Relaxed structures from a DFT study of these cases:
- a Si dangling bond (backed by two Si and one O) with added F near the interface of HfSiO4 on Si(001)
- a Si dangling bond (backed by two Si and one O) near the interface of HfSiO4 on Si(001)

They can include metastable forms and reference structures, such as a clean host or a free molecule. Learned potentials proposed many of the starting structures, and made any amorphous part.

A periodic cell (FH4Hf19O88Si123, charge -1), relaxed in r2SCAN:
235
Lattice="10.8885 0 0 0 10.8885 0 -1.2979 0.0441 32.6726" pbc="T T T"
O 1.178 3.918 0.035
O 3.567 6.792 0.044
O 9.223 1.414 0.118
Si 0.232 5.208 0.443
Si 4.805 5.755 0.429
Si 5.606 10.223 0.434
Si 8.083 2.485 0.622
Si 7.414 8.629 0.603
Si 10.327 0.333 0.676
Si 2.244 2.851 0.716
Si 2.537 7.905 0.721
Si 6.443 1.221 1.731
Si 9.308 4.169 1.72
Si 6.432 6.859 1.784
Si 3.827 9.506 1.85
Si 3.821 4.105 1.861
Si 9.173 9.547 1.86
Si 1.014 1.394 2.037
Si 1.083 6.707 2.046
Si 5.17 2.666 3.139
Si 7.872 5.476 3.084
Si 10.549 8.165 3.212
Si 2.439 10.86 3.218
Si 7.806 10.89 3.23
Si 10.545 2.825 3.277
Si 2.484 5.375 3.335
Si 5.098 8.116 3.277
Si 9.148 1.405 4.546
Si 6.547 4.07 4.494
Si 3.784 1.362 4.564
Si 9.181 6.807 4.561
Si 1.064 9.51 4.58
Si 6.478 9.512 4.601
Si 1.063 4.075 4.666
Si 3.792 6.753 4.654
Si 10.547 0.031 5.858
Si 7.86 2.755 5.941
Si 5.2 5.406 5.927
Si 5.136 10.895 5.944
Si 2.422 2.69 5.971
Si 10.571 5.468 5.952
Si 2.419 8.15 5.951
Si 7.843 8.159 5.957
Si 0.971 1.37 7.255
Si 6.506 1.379 7.297
Si 3.805 4.079 7.296
Si 9.23 4.101 7.335
Si 1.044 6.825 7.312
Si 6.513 6.785 7.344
Si 3.816 9.481 7.275
Si 9.241 9.542 7.268
Si 1.74 10.204 7.987
Si 7.885 0.015 8.627
Si 2.443 5.466 8.628
Si 10.528 8.139 8.649
Si -0.274 2.751 8.683
Si 5.2 2.776 8.654
Si 7.862 5.43 8.708
Si 5.167 8.184 8.685
F 2.879 0.698 9.597
Si 9.225 1.374 10.015
Si 1.127 4.123 10.03
Si 3.775 6.825 10.031
Si 9.201 6.804 10.035
Si 0.966 9.428 10.037
Si 6.553 9.563 10.033
Si 6.516 4.098 10.079
Si 4.026 1.627 10.279
Si -0.28 10.902 11.349
Si 7.876 2.713 11.419
Si -0.245 5.501 11.361
Si 5.157 5.503 11.41
Si 2.421 8.194 11.405
Si 7.901 8.204 11.415
Si 5.283 0.059 11.461
Si 2.535 2.921 11.503
Si 1.14 1.399 12.614
Si 9.27 4.13 12.665
Si 3.839 9.584 12.71
Si 1.085 6.834 12.815
Si 6.512 6.862 12.767
Si 9.259 9.588 12.788
Si 6.557 1.389 12.906
Si 3.87 4.223 12.914
Si -0.204 2.764 13.922
Si 2.459 0.066 14.007
Si 7.871 5.421 14.04
Si 5.176 8.272 14.141
Si -0.303 8.203 14.159
Si 7.902 10.88 14.246
Si 5.181 2.777 14.267
Si 2.471 5.54 14.25
Si 9.365 1.472 15.321
Si 1.07 4.051 15.424
Si 9.109 6.845 15.43
Si 1.171 9.592 15.409
Si 3.686 1.401 15.514
Si 6.63 4.103 15.592
Si 3.876 6.914 15.577
Si 6.538 9.517 15.694
Si -0.088 0.222 16.638
Si -0.485 5.318 16.585
Si 5.644 5.902 16.726
Si 8.382 2.993 16.803
Si 2.755 8.558 16.832
Si 4.914 10.813 16.835
Si 2.041 2.473 16.9
Si 7.34 7.566 16.886
O 9.379 4.229 17.276
O 0.94 1.295 17.432
O 3.86 9.672 17.558
H 10.017 10.354 17.645
O 0.338 6.201 17.676
O 5.369 0.848 18.122
O 8.215 2.063 18.107
H 5.281 5.555 18.122
O 2.084 8.233 18.297
O 2.406 3.022 18.382
O 7.642 7.556 18.506
Hf 0.584 7.185 19.311
O 3.153 0.661 19.629
Si 4.785 1.017 19.614
O -0.317 0.467 19.846
O 9.914 8.577 19.78
Hf 3.196 9.43 19.878
Hf 8.837 1.738 19.958
Hf 1.514 2.105 19.956
O 9.813 5.899 20.009
O -0.119 3.272 20.142
O 4.151 7.746 20.113
O 5.091 2.461 20.246
O 7.511 0.398 20.303
O 4.325 5.057 20.259
O 1.938 6.265 20.33
O 1.272 9.238 20.348
Hf 8.243 7.301 20.365
O 8.319 3.653 20.453
Si -0.229 9.858 20.514
O 5.202 10.549 20.474
Si 9.713 4.401 20.718
Si 3.508 6.379 20.745
Si 4.228 3.628 21.014
O 2.69 3.175 21.091
O 7.599 8.999 21.274
Si 6.621 10.373 21.44
O 7.041 6.235 21.658
O 1.38 0.96 21.888
O 9.332 1.676 22.112
O 3.168 9.773 22.056
O -0.631 9.916 22.076
O 9.957 4.74 22.295
O 3.609 6.57 22.328
O 9.29 7.37 22.355
O 4.89 3.892 22.507
O 5.736 9.254 22.605
Si 2.661 0.308 22.713
O 6.913 0.579 22.654
O 3.831 1.365 22.918
Si 8.017 1.68 23.124
Si 9.653 6.04 23.224
Hf 7.34 8.012 23.195
Hf -0.184 0.409 23.317
Hf 6.54 5.051 23.328
Hf 4.122 8.205 23.313
O 7.328 3.119 23.37
O 5.73 6.975 23.898
O 2.073 7.998 24.02
O 8.243 5.901 24.057
O 1.85 10.911 24.104
Hf 4.572 2.687 24.203
O 0.036 6.186 24.186
O 8.9 1.006 24.355
O 7.836 9.148 24.662
Si 1.337 6.822 24.881
O 5.673 1.299 25.009
O -0.237 10.029 24.953
O 3.978 9.217 25.149
O 5.614 4.389 25.168
O 2.433 5.666 25.211
O 2.999 3.114 25.321
Hf 1.746 9.435 25.723
Hf 8.861 10.327 25.797
Si 2.516 4.388 26.204
O 0.955 7.684 26.198
Si 5.905 1.093 26.574
Si 4.529 9.26 26.678
O 7.444 0.688 26.915
O -1.056 1.173 26.948
O 1.057 4.271 26.927
O 5.649 8.15 27.047
O 5.068 10.718 27.076
Hf 5.701 4.418 27.217
O 1.2 10.624 27.218
O 5.601 2.488 27.291
O 3.577 4.607 27.439
O 8.976 9.171 27.4
O 3.152 9.094 27.497
O 7.623 4.702 27.727
Si 0.204 0.77 27.822
O 1.13 2.011 28.389
O 5.182 6.139 28.636
Si 5.794 7.646 28.609
Hf 8.404 1.092 28.68
Hf 0.594 4.088 28.778
O 9.564 3.195 28.885
Si 8.469 8.884 28.9
O 3.544 0.842 29.044
Si 8.643 4.589 28.98
O -0.928 5.6 29.043
O 7.379 7.672 28.983
O -0.595 0.294 29.182
O 5.248 3.806 29.527
O 7.832 10.259 29.459
Si 2.315 1.688 29.566
O 1.614 5.706 29.63
O 4.898 8.569 29.562
Hf 3.671 5.041 29.699
Hf 3.334 9.774 29.661
O 7.161 2.071 29.768
O -1.093 8.499 29.816
O 2.408 3.299 29.887
O 1.607 8.759 29.909
O 7.716 4.545 30.32
Si 6.539 3.395 30.422
Hf 0.176 7.009 30.402
O 1.584 0.644 30.58
Hf 0.189 10.088 30.743
O 3.823 10.23 31.55
O 3.971 5.381 31.578
O -0.957 6.085 31.705
O 6.097 3.182 31.949
H 6.536 8.268 31.904
O 0.393 8.416 32.05
O -1.058 10.793 32.025
H 1.615 2.18 32.284

A periodic cell (FH4Hf19O88Si123, charge -1), relaxed in r2SCAN:
235
Lattice="10.8885 0 0 0 10.8885 0 -1.2979 0.0441 32.6726" pbc="T T T"
O 1.212 3.952 0.047
O 3.589 6.83 0.035
O 9.245 1.444 0.115
Si 4.824 5.79 0.424
Si 5.637 10.258 0.441
Si 0.258 5.235 0.456
Si 8.108 2.514 0.623
Si 7.442 8.663 0.616
Si 10.354 0.367 0.67
Si 2.288 2.901 0.737
Si 2.557 7.936 0.72
Si 9.333 4.194 1.726
Si 6.486 1.252 1.752
Si 6.455 6.883 1.777
Si 3.849 9.541 1.843
Si 3.848 4.175 1.89
Si 9.212 9.58 1.861
Si 1.045 1.427 2.026
Si 1.113 6.738 2.059
Si 5.196 2.709 3.127
Si 7.893 5.505 3.08
Si 2.459 0.005 3.213
Si 10.573 8.193 3.223
Si 7.874 0.036 3.253
Si 10.591 2.858 3.282
Si 5.126 8.151 3.268
Si 2.519 5.45 3.389
Si 3.803 1.408 4.532
Si 6.571 4.097 4.484
Si 9.227 1.439 4.587
Si 9.198 6.834 4.562
Si 1.108 9.523 4.585
Si 6.515 9.539 4.579
Si 1.089 4.116 4.683
Si 3.814 6.863 4.713
Si 5.16 0.05 5.868
Si 10.609 0.036 5.897
Si 7.89 2.79 5.947
Si 5.213 5.431 5.922
Si 2.445 2.711 5.979
Si 10.593 5.514 5.963
Si 7.857 8.177 5.962
Si 2.494 8.28 6.049
Si 1.041 1.37 7.327
Si 6.524 1.406 7.267
Si 3.822 4.105 7.295
Si 9.252 4.133 7.325
Si 6.539 6.769 7.337
Si 1.082 6.873 7.302
Si 9.256 9.559 7.277
Si 3.908 9.682 7.456
Si 7.887 0.015 8.633
Si 2.429 5.467 8.632
F 5.026 10.759 8.556
Si 2.348 0.035 8.729
Si -0.297 2.753 8.684
Si 5.164 2.756 8.662
Si 7.9 5.451 8.72
Si 5.165 8.094 8.702
Si -0.297 8.196 8.661
Si 3.795 1.41 10.04
Si 9.212 1.367 10.022
Si 1.1 4.116 10.023
Si 9.251 6.851 10.05
Si 6.547 9.52 10.039
Si 6.501 4.094 10.062
Si 3.764 6.783 10.054
Si 1.027 9.525 10.069
Si 5.182 0.035 11.389
Si 7.839 2.695 11.416
Si 2.492 2.8 11.399
Si -0.255 5.49 11.371
Si 5.138 5.46 11.425
Si 2.42 8.17 11.424
Si 7.9 8.192 11.439
Si -0.333 10.897 11.395
Si 1.1 1.386 12.634
Si 9.24 4.112 12.66
Si 3.829 9.559 12.724
Si 1.07 6.812 12.827
Si 6.498 6.831 12.771
Si 9.231 9.558 12.826
Si 6.479 1.349 12.857
Si 3.825 4.125 12.851
Si -0.238 2.755 13.934
Si 2.435 0.043 14.007
Si 7.851 5.397 14.049
Si 5.165 8.245 14.146
Si 2.466 5.484 14.216
Si -0.315 8.179 14.182
Si 7.846 10.867 14.228
Si 5.149 2.743 14.254
Si 9.318 1.452 15.311
Si 1.048 4.038 15.422
Si 9.087 6.822 15.44
Si 1.154 9.574 15.422
Si 3.661 1.375 15.516
Si 6.599 4.074 15.586
Si 3.857 6.874 15.562
Si 6.515 9.496 15.696
Si -0.125 0.205 16.63
Si -0.504 5.298 16.591
Si 5.625 5.877 16.725
Si 8.353 2.971 16.803
Si 2.74 8.527 16.83
Si 4.893 10.79 16.836
Si 2.013 2.453 16.894
Si 7.319 7.546 16.892
O 9.357 4.204 17.271
O 0.899 1.287 17.416
O 3.847 9.641 17.561
H 9.983 10.344 17.644
O 0.319 6.174 17.689
O 5.353 0.825 18.121
O 8.193 2.049 18.114
H 5.26 5.528 18.121
O 2.078 8.199 18.299
O 2.384 2.996 18.377
O 7.623 7.538 18.513
Hf 0.574 7.167 19.316
O 3.143 0.645 19.631
Si 4.775 1.002 19.614
O -0.324 0.457 19.848
O 9.906 8.565 19.781
Hf 3.188 9.413 19.874
Hf 8.828 1.728 19.959
Hf 1.504 2.093 19.961
O 9.801 5.888 20.019
O -0.127 3.262 20.149
O 4.143 7.732 20.121
O 5.082 2.447 20.243
O 7.505 0.387 20.308
O 4.315 5.045 20.263
O 1.927 6.252 20.345
O 1.265 9.228 20.342
Hf 8.234 7.293 20.368
O 8.311 3.641 20.463
Si -0.237 9.847 20.513
O 5.195 10.537 20.477
Si 9.704 4.389 20.728
Si 3.498 6.366 20.753
Si 4.223 3.615 21.014
O 2.684 3.161 21.093
O 7.592 8.99 21.28
Si 6.614 10.364 21.445
O 7.034 6.227 21.664
O 1.376 0.95 21.891
O 9.328 1.665 22.114
O 3.162 9.761 22.056
O -0.634 9.904 22.076
O 9.951 4.731 22.304
O 3.606 6.557 22.336
O 9.284 7.361 22.361
O 4.887 3.879 22.506
O 5.73 9.247 22.612
Si 2.658 0.296 22.714
O 6.907 0.572 22.658
O 3.828 1.353 22.924
Si 8.012 1.672 23.126
Si 9.649 6.033 23.231
Hf 7.336 8.006 23.202
Hf -0.188 0.399 23.316
Hf 6.538 5.043 23.328
Hf 4.117 8.197 23.317
O 7.327 3.113 23.372
O 5.727 6.968 23.904
O 2.068 7.996 24.02
O 8.238 5.894 24.063
O 1.847 10.902 24.106
Hf 4.57 2.679 24.203
O 0.032 6.182 24.194
O 8.897 0.999 24.357
O 7.834 9.142 24.668
Si 1.335 6.82 24.883
O 5.68 1.303 25.015
O -0.239 10.023 24.956
O 5.614 4.384 25.17
O 2.437 5.666 25.207
O 3.973 9.209 25.157
O 3.002 3.113 25.326
Hf 1.746 9.433 25.726
Hf 8.861 10.324 25.799
Si 2.524 4.391 26.204
O 0.961 7.679 26.204
Si 5.911 1.096 26.58
Si 4.53 9.264 26.684
O 7.447 0.684 26.923
O -1.053 1.181 26.948
O 1.066 4.28 26.931
O 5.659 8.163 27.053
O 5.063 10.726 27.076
Hf 5.71 4.422 27.216
O 1.211 10.64 27.209
O 5.616 2.492 27.3
O 3.587 4.615 27.438
O 8.988 9.173 27.404
O 3.158 9.097 27.511
O 7.632 4.714 27.727
Si 0.213 0.782 27.816
O 1.137 2.022 28.392
O 5.193 6.148 28.635
Si 5.808 7.654 28.613
Hf 8.414 1.1 28.682
Hf 0.603 4.102 28.781
O 9.573 3.208 28.884
Si 8.483 8.891 28.905
O 3.547 0.854 29.047
Si 8.652 4.603 28.98
O 7.392 7.679 28.989
O -0.918 5.613 29.051
O -0.581 0.302 29.178
O 5.257 3.815 29.53
O 7.847 10.267 29.464
Si 2.321 1.702 29.57
O 1.625 5.722 29.633
O 4.916 8.576 29.572
Hf 3.682 5.053 29.697
Hf 3.359 9.789 29.671
O 7.174 2.082 29.774
O -1.076 8.511 29.818
O 2.417 3.315 29.885
O 1.631 8.779 29.925
O 7.726 4.559 30.32
Si 6.551 3.408 30.424
Hf 0.19 7.025 30.41
O 1.591 0.672 30.598
Hf 0.205 10.107 30.743
O 3.981 5.4 31.575
O 3.863 10.27 31.553
O -0.944 6.108 31.716
H 6.558 8.308 31.913
O 6.112 3.204 31.953
O -1.04 10.824 32.017
O 0.399 8.44 32.056
H 1.697 2.25 32.314

A periodic cell (FH4Hf19O88Si123, net moment 1 μB), relaxed in r2SCAN:
235
Lattice="10.8885 0 0 0 10.8885 0 -1.2979 0.0441 32.6726" pbc="T T T"
O 1.182 3.915 0.047
O 9.226 1.412 0.129
O 3.575 6.798 0.061
Si 0.235 5.207 0.435
Si 4.81 5.757 0.424
Si 5.604 10.227 0.427
Si 8.086 2.486 0.619
Si 7.41 8.63 0.604
Si 10.331 0.329 0.674
Si 2.257 2.86 0.727
Si 2.533 7.908 0.712
Si 6.448 1.224 1.734
Si 9.311 4.168 1.719
Si 6.433 6.858 1.785
Si 3.824 9.51 1.842
Si 3.826 4.125 1.878
Si 9.167 9.549 1.861
Si 1.02 1.394 2.031
Si 1.084 6.704 2.043
Si 5.174 2.67 3.135
Si 7.87 5.472 3.079
Si 7.811 0.004 3.24
Si 10.534 8.147 3.201
Si 2.446 10.866 3.214
Si 10.558 2.828 3.274
Si 5.1 8.13 3.271
Si 2.484 5.393 3.358
Si 6.545 4.071 4.494
Si 1.055 9.5 4.543
Si 3.789 1.367 4.557
Si 9.162 1.413 4.551
Si 9.174 6.798 4.559
Si 6.475 9.516 4.608
Si 1.065 4.074 4.676
Si 3.802 6.783 4.67
Si 10.527 10.884 5.834
Si 5.131 0.02 5.945
Si 7.863 2.757 5.948
Si 5.196 5.406 5.938
Si 10.562 5.464 5.949
Si 2.396 8.15 5.944
Si 2.431 2.679 5.972
Si 7.833 8.145 5.951
Si 0.957 1.333 7.226
Si 6.51 1.379 7.301
Si 3.804 4.072 7.302
Si 9.235 4.098 7.339
Si 1.036 6.809 7.311
Si 6.513 6.779 7.348
Si 3.8 9.489 7.28
Si 9.218 9.529 7.262
Si 2.105 10.585 8.412
Si 5.242 2.81 8.649
Si 2.44 5.459 8.636
Si 10.526 8.136 8.635
Si 7.882 10.897 8.634
Si -0.28 2.723 8.68
Si 7.893 5.453 8.716
Si 5.15 8.167 8.691
F 2.893 0.825 9.505
Si 9.218 1.364 10.02
Si 1.116 4.106 10.023
Si 3.771 6.809 10.04
Si 9.228 6.824 10.05
Si 6.547 9.543 10.027
Si 6.542 4.118 10.088
Si 0.963 9.413 10.052
Si 4.157 1.741 10.37
Si 5.272 0.022 11.447
Si 7.87 2.703 11.421
Si -0.243 5.487 11.357
Si 5.157 5.493 11.414
Si 2.425 8.166 11.417
Si 7.898 8.202 11.415
Si -0.297 10.901 11.357
Si 2.515 2.921 11.502
Si 1.138 1.389 12.617
Si 9.267 4.121 12.662
Si 3.833 9.568 12.717
Si 1.077 6.813 12.823
Si 6.51 6.854 12.77
Si 9.251 9.576 12.796
Si 6.542 1.369 12.891
Si 3.864 4.214 12.912
Si -0.202 2.76 13.917
Si 2.458 0.057 14.006
Si 7.869 5.411 14.036
Si 5.176 8.265 14.143
Si -0.309 8.188 14.156
Si 7.897 10.873 14.241
Si 5.175 2.764 14.252
Si 2.471 5.534 14.254
Si 9.359 1.469 15.31
Si 1.067 4.044 15.421
Si 9.103 6.834 15.426
Si 1.165 9.579 15.398
Si 3.686 1.396 15.508
Si 6.625 4.089 15.582
Si 3.874 6.91 15.578
Si 6.538 9.51 15.691
Si -0.099 0.211 16.62
Si -0.487 5.313 16.582
Si 5.641 5.889 16.718
Si 8.377 2.985 16.798
Si 2.749 8.556 16.831
Si 4.913 10.808 16.831
Si 2.035 2.46 16.895
Si 7.337 7.556 16.883
O 9.371 4.225 17.262
O 0.937 1.278 17.4
O 3.857 9.669 17.538
H 10.006 10.345 17.628
O 0.337 6.199 17.666
O 5.365 0.843 18.115
O 8.214 2.051 18.096
H 5.276 5.535 18.112
O 2.072 8.238 18.288
O 2.396 3.008 18.374
O 7.639 7.55 18.497
Hf 0.58 7.182 19.309
O 3.15 0.658 19.621
Si 4.782 1.014 19.61
O -0.319 0.462 19.838
O 9.909 8.575 19.773
Hf 3.191 9.43 19.893
Hf 8.834 1.732 19.956
Hf 1.514 2.107 19.968
O 9.81 5.897 20.001
O -0.12 3.27 20.138
O 4.151 7.745 20.089
O 5.088 2.459 20.237
O 4.328 5.056 20.249
O 7.505 0.396 20.299
O 1.941 6.263 20.317
O 1.266 9.228 20.35
O 8.318 3.649 20.442
Hf 8.239 7.299 20.363
Si -0.235 9.854 20.511
O 5.197 10.547 20.47
Si 9.71 4.398 20.713
Si 3.511 6.381 20.731
Si 4.232 3.63 21.008
O 2.692 3.179 21.09
O 7.593 8.996 21.27
Si 6.617 10.37 21.439
O 7.038 6.233 21.654
O 1.379 0.958 21.884
O 9.327 1.673 22.106
O 3.165 9.77 22.054
O -0.637 9.916 22.072
O 9.952 4.738 22.289
O 3.612 6.579 22.312
O 9.289 7.367 22.346
O 4.891 3.893 22.5
O 5.731 9.251 22.603
Si 2.659 0.306 22.712
O 6.908 0.577 22.651
O 3.829 1.362 22.913
Si 8.013 1.677 23.12
Si 9.653 6.039 23.218
Hf 7.339 8.009 23.192
Hf -0.189 0.407 23.313
Hf 6.542 5.049 23.323
Hf 4.124 8.2 23.32
O 7.326 3.117 23.367
O 5.729 6.972 23.898
O 2.072 7.997 24.018
O 8.242 5.904 24.051
O 1.845 10.91 24.101
Hf 4.569 2.686 24.195
O 0.036 6.185 24.181
O 8.897 1.004 24.35
O 7.832 9.146 24.658
Si 1.336 6.821 24.878
O 5.668 1.302 25.01
O -0.24 10.028 24.951
O 5.613 4.388 25.165
O 2.434 5.666 25.21
O 3.968 9.217 25.157
O 3.002 3.113 25.32
Hf 1.737 9.435 25.718
Hf 8.856 10.326 25.792
Si 2.516 4.387 26.2
O 0.955 7.682 26.197
Si 5.901 1.095 26.574
Si 4.525 9.265 26.683
O 7.439 0.683 26.912
O -1.061 1.174 26.946
O 1.056 4.27 26.923
O 5.647 8.158 27.055
O 5.057 10.725 27.08
Hf 5.7 4.42 27.206
O 1.197 10.619 27.222
O 5.609 2.491 27.297
O 3.575 4.605 27.441
O 8.971 9.172 27.398
O 3.154 9.093 27.513
O 7.618 4.709 27.727
Si 0.2 0.77 27.817
O 1.125 2.01 28.389
O 5.179 6.138 28.636
Si 5.792 7.645 28.613
Hf 8.398 1.093 28.673
Hf 0.591 4.088 28.77
O 9.56 3.201 28.881
Si 8.463 8.887 28.896
Si 8.638 4.594 28.978
O -0.931 5.606 29.045
O 7.375 7.672 28.99
O 3.533 0.838 29.053
O -0.6 0.297 29.18
O 5.242 3.803 29.537
O 7.828 10.262 29.459
Si 2.305 1.688 29.569
O 1.611 5.709 29.629
O 4.897 8.562 29.576
Hf 3.333 9.767 29.647
Hf 3.67 5.038 29.689
O 7.164 2.07 29.778
O -1.097 8.502 29.812
O 2.401 3.301 29.888
O 1.601 8.76 29.912
O 7.715 4.548 30.322
Si 6.54 3.396 30.421
Hf 0.167 7.008 30.383
O 1.569 0.657 30.594
Hf 0.186 10.09 30.731
O 3.968 5.378 31.58
O 3.822 10.238 31.551
O -0.959 6.084 31.706
H 6.533 8.263 31.909
O 6.102 3.187 31.954
O 0.39 8.413 32.048
O -1.057 10.778 32.034
H 1.654 2.191 32.31

A periodic cell (FH4Hf19O88Si123, charge +1), relaxed in r2SCAN:
235
Lattice="10.8885 0 0 0 10.8885 0 -1.2979 0.0441 32.6726" pbc="T T T"
O 1.178 3.907 0.04
O 9.22 1.406 0.129
O 3.577 6.796 0.067
Si 0.233 5.202 0.418
Si 4.811 5.752 0.413
Si 5.599 10.222 0.415
Si 8.082 2.484 0.609
Si 7.404 8.625 0.589
Si 10.327 0.323 0.664
Si 2.256 2.854 0.715
Si 2.529 7.905 0.702
Si 6.443 1.218 1.721
Si 9.31 4.163 1.706
Si 6.431 6.853 1.775
Si 3.821 9.505 1.833
Si 9.161 9.541 1.846
Si 3.823 4.121 1.867
Si 1.016 1.39 2.021
Si 1.081 6.696 2.03
Si 5.171 2.665 3.121
Si 7.868 5.466 3.065
Si 10.526 8.136 3.182
Si 2.443 10.861 3.199
Si 7.805 10.884 3.224
Si 10.555 2.823 3.261
Si 2.478 5.386 3.347
Si 5.097 8.126 3.259
Si 3.784 1.363 4.541
Si 9.156 1.406 4.532
Si 6.54 4.067 4.478
Si 9.168 6.79 4.544
Si 1.047 9.493 4.518
Si 6.472 9.51 4.595
Si 1.059 4.068 4.664
Si 3.797 6.78 4.655
Si 10.515 10.871 5.811
Si 5.127 0.02 5.931
Si 7.859 2.75 5.934
Si 5.191 5.401 5.926
Si 10.556 5.457 5.935
Si 2.381 8.14 5.925
Si 7.827 8.138 5.938
Si 2.429 2.671 5.96
Si 0.95 1.317 7.203
Si 9.211 9.521 7.249
Si 6.512 1.37 7.29
Si 3.794 4.072 7.294
Si 9.234 4.087 7.326
Si 1.029 6.799 7.299
Si 6.508 6.774 7.336
Si 3.797 9.479 7.261
Si 2.103 10.578 8.401
Si 5.242 2.808 8.646
Si 2.438 5.461 8.631
Si 10.519 8.127 8.627
Si 7.885 10.895 8.627
Si -0.279 2.711 8.68
Si 7.89 5.445 8.707
Si 5.145 8.162 8.692
F 2.883 0.826 9.491
Si 9.212 1.362 10.019
Si 1.126 4.101 10.017
Si 3.769 6.804 10.041
Si 9.224 6.816 10.048
Si 0.958 9.406 10.045
Si 6.548 9.548 10.019
Si 6.544 4.121 10.09
Si 4.132 1.716 10.342
Si -0.299 0.017 11.358
Si 7.876 2.708 11.428
Si -0.24 5.485 11.363
Si 5.16 5.499 11.422
Si 2.428 8.163 11.42
Si 7.899 8.202 11.42
Si 5.273 0.03 11.46
Si 2.531 2.92 11.519
Si 1.142 1.386 12.623
Si 9.268 4.125 12.671
Si 3.825 9.573 12.725
Si 1.078 6.813 12.828
Si 6.513 6.857 12.779
Si 9.252 9.576 12.799
Si 6.547 1.384 12.903
Si 3.875 4.223 12.93
Si -0.2 2.764 13.925
Si 2.456 0.059 14.022
Si 7.87 5.414 14.051
Si -0.31 8.187 14.164
Si 5.178 8.266 14.151
Si 7.894 10.876 14.244
Si 5.179 2.771 14.277
Si 2.473 5.536 14.267
Si 9.355 1.471 15.31
Si 1.068 4.047 15.432
Si 9.103 6.838 15.437
Si 1.163 9.574 15.405
Si 3.686 1.401 15.52
Si 6.63 4.096 15.601
Si 3.873 6.914 15.59
Si 6.538 9.515 15.697
Si -0.108 0.205 16.62
Si -0.482 5.322 16.597
Si 5.641 5.896 16.733
Si 8.385 2.986 16.813
Si 2.748 8.561 16.847
Si 4.916 10.813 16.84
Si 2.03 2.459 16.907
Si 7.339 7.563 16.896
O 9.378 4.227 17.267
O 0.93 1.275 17.376
O 3.863 9.67 17.524
H 9.993 10.344 17.628
O 0.345 6.212 17.666
O 5.369 0.843 18.12
O 8.226 2.041 18.097
H 5.271 5.54 18.125
O 2.065 8.252 18.295
O 2.386 3.002 18.382
O 7.643 7.558 18.502
Hf 0.581 7.186 19.326
O 3.151 0.659 19.622
Si 4.784 1.016 19.617
O -0.312 0.46 19.842
O 9.91 8.58 19.777
Hf 3.193 9.438 19.934
Hf 8.84 1.728 19.97
Hf 1.52 2.115 20.003
O 9.815 5.898 20.002
O -0.114 3.274 20.148
O 4.155 7.749 20.077
O 5.091 2.464 20.236
O 4.339 5.061 20.246
O 7.504 0.397 20.304
O 1.951 6.264 20.315
O 8.322 3.649 20.435
Hf 8.242 7.301 20.378
O 1.264 9.217 20.37
Si -0.234 9.854 20.522
O 5.196 10.55 20.48
Si 9.711 4.401 20.717
Si 3.522 6.385 20.729
Si 4.245 3.638 21.013
O 2.703 3.192 21.103
O 7.596 8.999 21.277
Si 6.618 10.372 21.449
O 7.043 6.234 21.656
O 1.386 0.961 21.892
O 9.329 1.676 22.108
O 3.167 9.774 22.066
O -0.638 9.922 22.081
O 9.948 4.74 22.292
O 3.622 6.588 22.308
O 9.294 7.37 22.345
O 4.903 3.897 22.503
O 5.732 9.252 22.609
Si 2.664 0.311 22.727
O 6.912 0.581 22.657
O 3.836 1.366 22.912
Si 8.017 1.68 23.126
Si 9.658 6.044 23.222
Hf 7.344 8.011 23.202
Hf -0.186 0.41 23.326
Hf 6.551 5.048 23.334
Hf 4.133 8.197 23.336
O 7.337 3.123 23.372
O 5.734 6.973 23.908
O 2.079 8 24.023
O 8.247 5.917 24.056
O 1.848 10.918 24.112
Hf 4.57 2.691 24.2
O 0.044 6.188 24.179
O 8.904 1.007 24.354
O 7.831 9.154 24.661
Si 1.342 6.822 24.881
O 5.668 1.306 25.012
O -0.237 10.029 24.958
O 5.615 4.39 25.165
O 2.441 5.667 25.21
O 3.97 9.224 25.164
O 3.002 3.113 25.323
Hf 1.737 9.435 25.725
Hf 8.857 10.328 25.798
Si 2.517 4.387 26.2
O 0.96 7.68 26.201
Si 5.902 1.1 26.576
Si 4.53 9.271 26.687
O 7.44 0.687 26.912
O -1.059 1.175 26.946
O 1.054 4.273 26.919
O 5.651 8.163 27.06
O 5.059 10.731 27.086
Hf 5.702 4.425 27.206
O 1.193 10.608 27.239
O 5.614 2.497 27.3
O 3.573 4.604 27.444
O 8.966 9.172 27.401
O 3.16 9.095 27.518
O 7.618 4.715 27.729
Si 0.199 0.77 27.819
O 1.127 2.01 28.385
O 5.176 6.141 28.636
Si 5.79 7.648 28.617
Hf 8.396 1.098 28.673
Hf 0.59 4.087 28.765
O 9.559 3.206 28.881
Si 8.456 8.891 28.898
Si 8.638 4.599 28.978
O -0.931 5.611 29.043
O 7.372 7.675 28.999
O 3.536 0.838 29.053
O -0.604 0.306 29.184
O 5.242 3.806 29.536
O 7.826 10.268 29.462
Si 2.307 1.689 29.565
O 1.61 5.709 29.625
O 4.892 8.563 29.583
Hf 3.326 9.765 29.632
Hf 3.668 5.038 29.679
O 7.165 2.072 29.786
O -1.101 8.507 29.812
O 2.399 3.301 29.888
O 1.594 8.754 29.907
O 7.716 4.552 30.324
Si 6.539 3.401 30.418
Hf 0.164 7.008 30.365
O 1.569 0.654 30.588
Hf 0.185 10.089 30.721
O 3.813 10.236 31.547
O 3.97 5.375 31.576
O -0.959 6.085 31.699
H 6.527 8.254 31.896
O 6.098 3.192 31.954
O 0.389 8.411 32.045
O -1.054 10.773 32.034
H 1.658 2.183 32.304
